Calculated properties

Calculations on a Zn-for-In substitution (site 1 of 2) in In2HgSe2Te2 (C2, No. 5) (1-in-10 replacement) with r2SCAN+SOC (remark: doubtful: it includes the strain energy of another functional's geometry) yield a substitutional energy of 0.8 eV.
Calculations on a Ge-for-Sb substitution in InMg2SbN4 (Pmn21, No. 31) (1-in-4 replacement) with GGA-PBEsol yield a substitutional energy of 0.4 eV.
Calculations on a C-for-N substitution (next to 2 In and 4 Sc) in yttrium scandium indium nitride (YSc2In3N6) (Pmmm, No. 47) (1-in-12 replacement) with HSE (remark: doubtful: it includes the strain energy of another functional's geometry) yield a substitutional energy of 4.1 eV.
Calculations on a Br-for-Te substitution (site 1 of 2) in SnHf4Se8Te2 (P3m1, No. 156) (1-in-6 replacement) with rVV10 yield a substitutional energy of -1.1 eV.
With GGA-PBEsol, we obtain for a Mo-for-In substitution (site 1 of 3) in indium telluride (In7Te10) (R32, No. 155) (1-in-14 replacement) a substitutional energy of 3.3 eV.
With rMS-RPBEl, we obtain for Hf at a substitutional site in fcc zirconium (1-in-27 replacement) (remark: doubtful: it includes the strain energy of another functional's geometry) a substitutional energy of 0.1 eV.
Calculations on Na substituting for Sr in CsSrCO3F (Amm2) (1 in 4) with GGA-PBEsol (remark: doubtful: it relaxed to a cell whose proportions differ from the given one's by over 8%) yield a substitutional energy of 4.9 eV.
With GGA-PBEsol, we obtain for Ge substituting for Al in ZrNbAlC (P63mc) (1 in 8) a substitutional energy of -0.5 eV.